Computed values

At the RPBE on rescaled r2SCAN geometries level, a H interstitial (H$_\text{i}$) in tetragonal niobium trialuminide (I4/mmm) (1 bar H$_2$ atmosphere, in the absence of compound formation) (remark: not checked against measurements) shows a common logarithm of the equilibrium H-to-host atom ratio in solid solution at 100 °C of -12.3, a common logarithm of the equilibrium H-to-host atom ratio in solid solution at 400 °C of -8.4 and a common logarithm of the equilibrium H-to-host atom ratio in solid solution at 800 °C of -6.6. At the RPBE on rescaled r2SCAN geometries level, a H interstitial (H$_\text{i}$) in tetragonal titanium trialuminide (I4/mmm) (1 bar H$_2$ atmosphere, in the absence of compound formation) (remark: not checked against measurements) shows a common logarithm of the equilibrium H-to-host atom ratio in solid solution at 100 °C of -7.5, a common logarithm of the equilibrium H-to-host atom ratio in solid solution at 400 °C of -5.7 and a common logarithm of the equilibrium H-to-host atom ratio in solid solution at 800 °C of -4.8. At the r2SCAN+rVV10 on rescaled r2SCAN geometries level, a H interstitial (H$_\text{i}$) in cubic ruthenium aluminide (Pm$\bar{3}$m) (1 bar H$_2$ atmosphere, in the absence of compound formation) (remark: not checked against measurements) shows a common logarithm of the equilibrium H-to-host atom ratio in solid solution at 100 °C of -7.8, a common logarithm of the equilibrium H-to-host atom ratio in solid solution at 400 °C of -5.6 and a common logarithm of the equilibrium H-to-host atom ratio in solid solution at 800 °C of -4.6. At the RPBE on rescaled r2SCAN geometries level, interstitial H in TiC (Fm-3m) (under 1 bar of H2, if no compound forms) (remark: not checked against measurements) shows a common logarithm of the equilibrium H-to-host atom ratio in solid solution at 100 °C of -19.0, a common logarithm of the equilibrium H-to-host atom ratio in solid solution at 400 °C of -11.9 and a common logarithm of the equilibrium H-to-host atom ratio in solid solution at 800 °C of -8.7.